Simulation summary

Crystal; Symmetry; Case; Theory; Remark; Result
Mg2Cd3S5; R3m; Li_Mg defect (site 1 of 2), on 1 of 8 sublattice sites; DFT-r2SCAN; -; "a-axis lattice constant 4.080 Å; unit-cell edge length c 50.29 Å; mean dopant–neighbour distance over the 4 closest atoms 2.458 Å; atomic volume change ΔΩ/Ω0 -0.497 %"
Ti6Co2NiPd3; Cmmm; -; HSE12; -; computed E_gap 0.00 eV
NiPtO3 (11-20); R-3; 10.3 Å thick; HISS; "not the ground state; doubtful"; ionisation energy 7.27 eV
La2ScPdO6; C2/m; neutral O vacancy (3-fold site), 30-atom cell; OFR2; doubtful: the average over energy may be far from the value at the Fermi level itself, and can even change the other way; electronic density of states near the Fermi level (within about 0.4 eV) 0.179 states/eV per atom
Pd8AuSn2 (001); Immm; 12.0 Å thick; rev-vdW-DF2; -; vacuum work function 5.00 eV
HfNbV2O8; Cm; -; DFT-r2SCAN; -; "a-axis lattice constant 12.59 Å; b lattice parameter 3.861 Å; unit-cell edge length c 6.649 Å"
Ba2LaRuO6; P-1; -; DFT-HSE06; "not the ground state; doubtful"; computed largest spacing between adjacent energy levels near the Fermi level 2.215 eV
HfTa2NbN4; P3m1; -; DFT-r2SCAN; -; electronic density of states near the Fermi level (within about 0.2 eV) 0.201 states/eV per atom